- (100) surface of rock salt (Fm-3m) AlN, chemical potential of water -1.5 eV, referenced to the energy of a free H2O molecule at 0 K, lowest-energy termination identified: r2SCAN+rVV10 (remark: not checked against measurements) H2O surface density 6.2 H2O per nm²